Calculated properties

r²SCAN gives EuNiGe2 [Cmcm] a bulk modulus B$_0$ of 88 GPa.